We ran r²SCAN on a neutral strontium monovacancy (V_Sr) in Sr2NiPoO6 (space group C2/m) (30-atom cell) and found that its mean outward shift of the defect site's first shell of neighbours is 0.124 Å and its largest shift of a host atom is 0.233 Å.

When a substitutional germanium impurity at the arsenic site (Ge_As) in ordered KCaP0.5As0.5 (space group P4mm) (1 in 4) is calculated with optB88-vdW, the net spin moment of the cell is 1 μB and the largest spin moment on one atom is 0.252 μB.

We ran r²SCAN on ZrTaC2 (001) (space group P4/nmm) (9.1 Å film) and found that its surface energy is 1.65 J/m².

When a substitutional strontium impurity at the potassium site (Sr_K) in ordered K0.5Na0.5TaO3 (space group Fm-3m) (1 in 4) is calculated with HSE (remark: doubtful: it includes the strain energy of another functional's geometry), the substitution energy is -1.79 eV.

When a 2D form of BSe is calculated with GGA-PBEsol, the ionization energy is 5.71 eV.

When HfS3 (space group P21/m) is calculated with HISS, the computed widest gap near the Fermi level is 2.376 eV and the computed gap between filled and empty levels is 2.376 eV. Experiment gives it an optical gap of 1.95 eV (ZrSe3 type, diffuse reflectance spectroscopy).

We ran HSE on Mg4Zr5 (space group I4/mmm) and found that its density of states within about 0.4 eV of the Fermi level is 0.822 states/eV per atom.

When a substitutional barium impurity at the cesium site (Ba_Cs) in Cs2AsBr5 (space group I4mm) (1 in 8) is calculated with r²SCAN, the substitution energy is -0.61 eV.

When a neutral molybdenum monovacancy (V_Mo) in MoReS2Te2 (space group Imm2) (24-atom cell) is calculated with LAK, the density of states within about 0.4 eV of the Fermi level is 0.380 states/eV per atom.

When a substitutional titanium impurity at the scandium site (Ti_Sc) in Ba3Sc2ZrO9 (space group P-3m1) (1 in 4) is calculated with r²SCAN, the substitution energy is -2.21 eV.

We ran r²SCAN on Sr2PdAg (space group P4/mmm) and found that its lattice constant a is 3.776 Å, its lattice constant c is 7.683 Å, its density is 5.906 g/cm³, its mean distance to the nearest neighbour is 3.256 Å and its shortest distance between two atoms is 3.222 Å.

When Co2PtNiCu4 (11-20) (space group P3m1) (3.8 Å film) is calculated with GGA-PBEsol, the surface energy is 2.17 J/m².

When NbV3Ir4 (space group I4/mmm) is calculated with BEEF-vdW, the density of states within about 0.4 eV of the Fermi level is 1.063 states/eV per atom.

When the (100) surface of PtPdZn4 (space group C2/m) (12.2 Å film) is calculated with N12 (remark: doubtful: it includes the strain energy of another functional's geometry), the surface energy is 1.07 J/m².

We ran HSEsol on a neutral Bi vacancy in MgZr6Bi2 (space group P31m) (27-atom cell) and found that its density of states within about 0.4 eV of the Fermi level is 0.686 states/eV per atom.

We ran GGA-PBEsol on a substitutional tin impurity at the magnesium site (Sn_Mg) in ordered SrMg0.5Zn0.5 (space group R3m) (1 in 7) and found that its lattice constant a is 4.716 Å, its lattice constant c is 22.77 Å, its mean distance from the doped site to its 3 nearest neighbours is 2.734 Å and its change in volume per atom is -0.316 %.

We ran GGA-PBEsol on Ba substituting for K in K2CuNiF6 (space group I4/mmm) (1 in 6) and found that its net spin moment of the cell is 4 μB and its largest spin moment on one atom is 1.459 μB.

When the (101) surface of Nb2Ir2In (space group P4/mbm) (9.6 Å film) is calculated with r2SCAN+D3(BJ)-ATM, the density of states within about 0.2 eV of the Fermi level is 0.664 states/eV per atom.

We ran HSE on Ge3Si5 (space group I-42m) and found that its computed widest gap near the Fermi level is 1.034 eV and its computed gap between filled and empty levels is 1.034 eV.

We ran LDA on ZrCr2Al4 (101) (space group I4/mmm) (7.9 Å film) and found that its work function is 4.65 eV.

We ran rMS-RPBEl on MoZr2N3 (space group P21/m) and found that its volume is 11.4 Å³ per atom.

When a neutral rhodium monovacancy (V_Rh) in Rh2Ga5 (space group P-1) (28-atom cell) is calculated with HSE, the density of states within about 0.4 eV of the Fermi level is 0.207 states/eV per atom.

When a neutral selenium monovacancy (V_Se) (site 4 of 7) in Cd6HgSe7 (space group R3m) (42-atom cell) is calculated with GGA-PBEsol, the computed widest gap near the Fermi level is 0.352 eV and the computed gap between filled and empty levels is 0.352 eV.

We ran GGA-PBEsol on a neutral rhodium monovacancy (V_Rh) (14-fold site) in La3Rh9B2Ge (space group P-3m1) (30-atom cell, from the pure elements) and found that its formation energy is 1.10 eV.